Calculated properties

Compound & Symmetry & Method & Result \\
\hline
cubic AcPtAs & #198 & HSE06 hybrid DFT & computed minimum direct energy gap 0.54 eV \\
tetragonal La2ZnSb4 & #115 & DFT (PBEsol) & formation energy from the elements -0.82 eV per atom \\
rhombohedral SrTi2SnO6 & #160 & r2SCAN meta-GGA & cell volume per atom 12.3 Å^3/atom \\
dittmarite-type KMgPO4·H2O & - & r2SCAN meta-GGA & formation energy from the elements -2.23 eV per atom \\